Simulation summary

[r2SCANh] ordered CdSe0.125S0.375Te0.5 (#5), on the lattice of Hg8SeS3Te4: calculated direct band gap = 1.587 eV
[HSE06@PBE] CsLuCl2Br2 (R3m): calculated direct band gap = 5.902 eV
[DFT (PBEsol)] Mg3HgZnS5 (R3m), +0.5% biaxial strain in the (11-20) plane: calculated direct band gap = 1.141 eV
[hybrid DFT (HSE06)] ordered Cs2.5K0.5Bi (#187): calculated direct band gap = 0.540 eV
[r2SCAN0] C10H12N2 (#9), at 1 GPa: calculated direct band gap = 4.810 eV
[B3LYP] ordered Sn0.5Ge0.5S0.5Se0.5 (#11), +2% biaxial strain in the (001) plane: calculated direct band gap = 2.272 eV
[DFT-LDA] LiScHf2O6 (#146), on the lattice of LiScPb2O6: calculated direct band gap = 4.530 eV
[DFT (r2SCAN)] pyrite-type GeN2 (#205), +0.5% biaxial strain in the (001) plane: calculated direct band gap = 3.296 eV
[hybrid DFT (HSE06)] ZnSnP2 (zinc tin phosphide) (#39): calculated direct band gap = 1.310 eV; vs experiment: ZnSnP2 (chalcopyrite, I-42d): band gap 1.45 eV
[LAK] Mg3S2Te (#164), -3% uniaxial strain along [11-20], other dimensions held: calculated direct band gap = 1.685 eV
[DFT (PBEsol)] Sc2BiSbO6 (#146): calculated direct band gap = 3.018 eV
[CAM-B3LYP] Sr2YO3F (#129): calculated direct band gap = 7.642 eV